DFT results

| compound | symmetry | case | theory | remark | result |
|---|---|---|---|---|---|
| MnCoCuGe$_2$ | P3m1 | (10$\bar{1}$1) surface | r²SCAN | - | surface energy 1.28 J/m2 |
| chalcopyrite lithium selenoindate | I$\bar{4}$2d | (1 0 2) surface | r²SCAN | - | surface energy 0.49 J/m2 |
| TiPdSi | Pnma | - | r²SCAN | - | volume 14.7 Å³/atom |
| Nb3N2 | R-3c | (10-14) surface | r²SCAN | - | surface energy 2.56 J/m2 |
| Ca$_2$As | I4/mmm | (1 0 3) surface | r²SCAN | - | surface energy 0.76 J/m2 |
| monoclinic FeC$_2$O$_4$·2H$_2$O | - | - | the RPA on the spins' coupling (on r²SCAN+U's orbitals) | too small to rank the orders | lead of parallel spins by the RPA -4 meV per magnetic atom |
| NaLaTiO$_4$ | P4/nmm | - | r²SCAN | - | shear modulus 55 GPa; Young's modulus 144 GPa |
| Au$_3$PSe$_4$ | Pmn2$_1$ | - | r²SCAN | the crystal is unstable | energy given off on taking up O2 7.18 eV per molecule |